{"compound": "Nb6C5As", "space_group": "P-31m", "method": "SevenNet-0 (machine-learned potential)", "c11 [GPa]": 269.1, "c12 [GPa]": 231.7, "c13 [GPa]": 153.9, "c33 [GPa]": 290.2, "c44 [GPa]": 25.39}
{"compound": "HfTe", "space_group": "P4/nmm", "system": "+3.6% biaxial strain in the (001) plane", "method": "rVV10", "V/N [Å3/atom]": 26.8}